Computed values

Cd2SbAuTe5 (P3m1), neutral cadmium-on-antimony antisite, 36-atom cell / LDA / density of states within about 0.4 eV of the Fermi level: 0.437 states/eV per atom
WTaTe4 (P-6m2), Sc substituting for W, 25% Sc / WC / density of states within about 0.4 eV of the Fermi level: 0.653 states/eV per atom
SrCuP (strontium copper phosphide) (P6_3/mmc) / LDA / density of states within about 0.4 eV of the Fermi level: 0.152 states/eV per atom
Li2CdSiGe2 (R3m) / optB88-vdW / density of states within about 0.4 eV of the Fermi level: 0.219 states/eV per atom